According to transition-state theory on rev-vdW-DF2//r2SCAN+rVV10, the reaction O-H* + MoCl5 → O-MoCl4* + HCl at a full inhibitor layer of (dimethylamino)trimethylsilane (bound by SiMe3(NMe2) + H* → SiC3H9* + C2H7N; 2.5 per nm²) on a-Si2N2O with mixed termination (1.7 NH2 + 3.4 OH + 3.4 NH per nm²) (10 Pa gas pressure, 1.18 nm² cell) (remark: not checked against measurements; its edge-sharing tetrahedra may be unusually reactive; one patch of a glass that a learned potential made; the slab has a lower form; with estimated vibrations) has a log10 of the net turnover frequency in s⁻¹ at 250 °C, neglecting competing reactions of -20.4, a log10 of the net turnover frequency in s⁻¹ at 400 °C, neglecting competing reactions of -15.9 and a log10 of the net turnover frequency in s⁻¹ at 550 °C, neglecting competing reactions of -13.1.

At the transition-state theory on optB88-vdW//r2SCAN+rVV10 level, the reaction Ru(dmbd)(CO)3 → Ru(dmbd)(CO)2* + CO (Ru(dmbd)(CO)3 = tricarbonyl(2,3-dimethylbutadiene)ruthenium) on β-Si3N4(0001) slab carrying 6.0 OH and 6.0 NH surface groups per nm² (10 Pa gas pressure, 1.50 nm² cell) (remark: r2SCAN+rVV10 missed its lab check on sticking probabilities; the slab has a lower form; with estimated vibrations) shows a log10 of the net turnover frequency in s⁻¹ at 150 °C, neglecting competing reactions of -10.0, a log10 of the net turnover frequency in s⁻¹ at 250 °C, neglecting competing reactions of -8.3, a log10 of the net turnover frequency in s⁻¹ at 350 °C, neglecting competing reactions of -7.1 and a log10 of the net turnover frequency in s⁻¹ at 450 °C, neglecting competing reactions of -6.3.

According to transition-state theory on optB88-vdW//r2SCAN+rVV10, the reaction [C2H3O2]* + RuCp2 → C5H5* + [C2H3O2]Ru(C5H5)* (RuCp2 = bis(cyclopentadienyl)ruthenium) at a full inhibitor layer of acetic acid (bound by AcOH → C2H3O2* + ½ H2; 7.6 per nm²) on bare ruthenium(0001) (10 Pa gas pressure, 1.57 nm² cell) (remark: not checked against measurements; from a constrained structure, not a true saddle; the final products' energy is unknown; with estimated vibrations) has a log10 of the net turnover frequency in s⁻¹ at 150 °C, neglecting competing reactions of -67.8, a log10 of the net turnover frequency in s⁻¹ at 250 °C, neglecting competing reactions of -54.9 and a log10 of the net turnover frequency in s⁻¹ at 350 °C, neglecting competing reactions of -46.1.

According to transition-state theory on r2SCAN+rVV10, the reaction Hf(NO3)4 → HfN4O12* (with its ring open) at a full inhibitor layer of acetylacetone (enol) (bound by Hacac → C5H7O2* + ½ H2; 2.7 per nm²), less one molecule per cell, on bare W(110) (1.48 nm² cell, gas at 10 Pa) (remark: not checked against measurements; an upper limit; its electronic state is in doubt; other bonds change too; with estimated vibrations) has a log10 of the net turnover frequency in s⁻¹ at 150 °C, neglecting competing reactions of 4.1, a log10 of the net turnover frequency in s⁻¹ at 250 °C, neglecting competing reactions of 4.0 and a log10 of the net turnover frequency in s⁻¹ at 350 °C, neglecting competing reactions of 4.0.

According to transition-state theory on r2SCAN+rVV10, the reaction O-H* + HfCl4 → O-HfCl3* + HCl at a full inhibitor layer of acetic acid (bound by AcOH + OH* → C2H3O2* + H2O; 5.4 per nm²), less one molecule per cell, on amorphous Al2O3 with 7.2 OH/nm² (10 Pa gas pressure, 1.11 nm² cell) (remark: not checked against measurements; one patch of a glass that a learned potential made; the reference layer relaxed to a lower form; the slab has a lower form; with estimated vibrations) has a log10 of the net turnover frequency in s⁻¹ at 150 °C, neglecting competing reactions of -9.9, a log10 of the net turnover frequency in s⁻¹ at 250 °C, neglecting competing reactions of -5.5 and a log10 of the net turnover frequency in s⁻¹ at 350 °C, neglecting competing reactions of -2.8.

According to transition-state theory on r2SCAN+rVV10, the reaction OctPO3H2 → C8H18O3P* + H* (by O-H scission; OctPO3H2 = octylphosphonic acid) on bare copper(111) (10 Pa gas pressure, 1.48 nm² cell) (remark: this method missed its lab check on sticking probabilities; assumes that the H is carried off; crowded by its periodic images) has a log10 of the net turnover frequency in s⁻¹ at 150 °C, neglecting competing reactions of 4.3, a log10 of the net turnover frequency in s⁻¹ at 250 °C, neglecting competing reactions of 4.2, a log10 of the net turnover frequency in s⁻¹ at 350 °C, neglecting competing reactions of 4.2 and a log10 of the net turnover frequency in s⁻¹ at 450 °C, neglecting competing reactions of 4.1.

At the transition-state theory on r2SCAN+rVV10 level, the reaction O-H* + Mo(NtBu)2(NMe2)2 → O-Mo(NtBu)(NHtBu)(NMe2)2* (Mo(NtBu)2(NMe2)2 = bis(tert-butylimido)bis(dimethylamido)molybdenum) on methylated amorphous SiO2 (a model of SiOCH), with 2.8 Si-CH3 and 1.4 OH per nm² (1.45 nm² cell, gas at 10 Pa) (remark: this method missed its lab check on sticking probabilities; one patch of a glass that a learned potential made; the product can fall back, so it assumes a further step that takes 1 s; the slab may have a lower form; with estimated vibrations) shows a log10 of the net turnover frequency in s⁻¹ at 150 °C, neglecting competing reactions of -1.6, a log10 of the net turnover frequency in s⁻¹ at 250 °C, neglecting competing reactions of -4.6, a log10 of the net turnover frequency in s⁻¹ at 350 °C, neglecting competing reactions of -6.7 and a log10 of the net turnover frequency in s⁻¹ at 450 °C, neglecting competing reactions of -8.2.

According to transition-state theory on r2SCAN+rVV10, the reaction PH2(tBu) → PH2* + tBu* (PH2(tBu) = (tert-butyl)phosphine) on adsorbate-free Si0.5Ge0.5(100) with p(2×2) dimer buckling (10 Pa gas pressure, 1.22 nm² cell) (remark: this method missed its lab check on sticking probabilities; a by-product's leaving isn't counted; a lower path may exist; one random arrangement of the alloy; with estimated vibrations) has a log10 of the net turnover frequency in s⁻¹ at 150 °C, neglecting competing reactions of -18.3, a log10 of the net turnover frequency in s⁻¹ at 250 °C, neglecting competing reactions of -12.4, a log10 of the net turnover frequency in s⁻¹ at 350 °C, neglecting competing reactions of -8.5 and a log10 of the net turnover frequency in s⁻¹ at 450 °C, neglecting competing reactions of -6.7.

At the transition-state theory on optB88-vdW//r2SCAN+rVV10 level, the reaction O-H* + Ru(chd)(CO)3 → O-Ru(CO)3(chd·H)* (Ru(chd)(CO)3 = tricarbonyl(1,3-cyclohexadiene)ruthenium) on hydroxylated ZrO2(-111) in the monoclinic phase, with 4.5 bridging OH/nm² (10 Pa gas pressure, 1.33 nm² cell) (remark: r2SCAN+rVV10 missed its lab check on sticking probabilities; a lower path may exist; the product can fall back, so it assumes a further step that takes 1 s; with estimated vibrations) shows a log10 of the net turnover frequency in s⁻¹ at 150 °C, neglecting competing reactions of -16.5, a log10 of the net turnover frequency in s⁻¹ at 250 °C, neglecting competing reactions of -14.0, a log10 of the net turnover frequency in s⁻¹ at 350 °C, neglecting competing reactions of -12.7 and a log10 of the net turnover frequency in s⁻¹ at 450 °C, neglecting competing reactions of -13.1.

At the transition-state theory on optB88-vdW//r2SCAN+rVV10 level, the reaction SiH3(NSi2H6) → SiH3* + NSi2H6* on clean TiN(100) (10 Pa gas pressure, 1.16 nm² cell) (remark: r2SCAN+rVV10 missed its lab check on sticking probabilities; from a constrained structure, not a true saddle; the product can fall back, so it assumes a further step that takes 1 s; the product isn't quite the equation's; with estimated vibrations) shows a log10 of the net turnover frequency in s⁻¹ at 150 °C, neglecting competing reactions of 0.6, a log10 of the net turnover frequency in s⁻¹ at 250 °C, neglecting competing reactions of -1.0, a log10 of the net turnover frequency in s⁻¹ at 350 °C, neglecting competing reactions of -3.4 and a log10 of the net turnover frequency in s⁻¹ at 450 °C, neglecting competing reactions of -5.1.

At the transition-state theory on optB88-vdW//r2SCAN+rVV10 level, the reaction [C6H5O]* + MoCl5 → Cl* + [C6H5O]MoCl4* at a full inhibitor layer of phenol (bound by phenol → C6H5O* + ½ H2; 2.6 per nm²) on bare molybdenum(110) (10 Pa gas pressure, 1.54 nm² cell) (remark: not checked against measurements; each molecule is taken to wait as the bound ion; the adsorbed precursor is ionized, so this holds only at about one per cell; the product can fall back, so it assumes a further step that takes 1 s; with estimated vibrations) shows a log10 of the net turnover frequency in s⁻¹ at 250 °C, neglecting competing reactions of -9.9, a log10 of the net turnover frequency in s⁻¹ at 400 °C, neglecting competing reactions of -10.8 and a log10 of the net turnover frequency in s⁻¹ at 550 °C, neglecting competing reactions of -11.4.

At the transition-state theory on r2SCAN+rVV10 level, the reaction Ru(EtCp)* + H2 → RuH* + EtCpH on a-TiO2 (4.1 OH/nm²) after the reaction O-H* + Ru(EtCp)2 → O-Ru(EtCp)* + EtCpH (10 Pa gas pressure, 1.46 nm² cell) (remark: not checked against measurements; a lower path may exist; includes a rearrangement of the surface; one patch of a glass that a learned potential made; other bonds change too; the adsorbed molecule has a nearly broken bond; the saddle may be that of another motion; with estimated vibrations) shows a log10 of the net turnover frequency in s⁻¹ at 150 °C, neglecting competing reactions of -41.4, a log10 of the net turnover frequency in s⁻¹ at 250 °C, neglecting competing reactions of -33.0, a log10 of the net turnover frequency in s⁻¹ at 350 °C, neglecting competing reactions of -27.3 and a log10 of the net turnover frequency in s⁻¹ at 450 °C, neglecting competing reactions of -23.2.